DFT results

According to r2SCAN + T-matrix and Boltzmann transport, Si-site Gd in 3C-carborundum (F-43m, no. 216) (q = -1, defect density 1×10²⁰ cm⁻³, without phonon-carrier scattering) (remark: this method missed its lab check on dopants that give free carriers; the defect's scattering is probably a little low) has a mean phonon-defect scattering rate (2 THz) of 4.9 ns⁻¹, a mean phonon-defect scattering rate (3 THz) of 420 ns⁻¹, a mean phonon-defect scattering rate (4 THz) of 230 ns⁻¹, a mean phonon-defect scattering rate (6 THz) of 74 ns⁻¹, a mean phonon-defect scattering rate (8 THz) of 100 ns⁻¹ and a mean phonon-defect scattering rate (12 THz) of 74 ns⁻¹.